{"formula": "tetragonal Cs2AgPBr6", "sg": "P4/mmm", "xc": "SevenNet-l3i5 (machine-learned potential)", "lowest Γ-point phonon frequency excluding acoustic modes (imaginary reported as negative) [cm⁻¹]": -238.7}
{"formula": "hexagonal AlTaC2", "sg": "P63mc", "xc": "PBE0", "calculated bandgap energy [eV]": 2.09}
{"formula": "orthorhombic Co3IrSi8", "sg": "Cmmm", "xc": "SevenNet-l3i5 (machine-learned potential)", "bulk modulus B0 [GPa]": 166}
{"formula": "TaHf2C2Si", "sg": "P3m1", "xc": "PBEsol", "cell volume per atom [Å³ per atom]": 13.6}
{"formula": "tetragonal NaAs", "sg": "P4/mmm", "xc": "PBE", "density of electronic states g(E) within roughly 0.2 eV on either side of the Fermi level [states/eV per atom]": 0.357}
{"formula": "trigonal InAuSb2", "sg": "P3m1", "xc": "MACE-MPA-0 (machine-learned potential)", "formation enthalpy [eV atom⁻¹]": 0.00}
{"formula": "rhombohedral YIn2GaO6", "sg": "R3", "case": "on the lattice of ScIn2GaO6", "xc": "PBEsol", "directionally averaged hole effective mass (harmonic mean) [mₑ]": 1.742}
{"formula": "rock-salt GeS", "sg": "Fm-3m", "xc": "PBEsol", "longitudinal sound velocity vl (polycrystalline) [km s⁻¹]": 5.610, "polycrystalline shear wave velocity [km s⁻¹]": 3.425, "ΘD (elastic) [K]": 422.1}